* C15 ZrW2, under biaxial strain of -1.2% in the (001) plane: MACE-MPA-0 (machine-learned potential) strain-induced change in total energy 5.348 meV atom⁻¹, ⟨σ_∥⟩ (tension positive) -3.805 GPa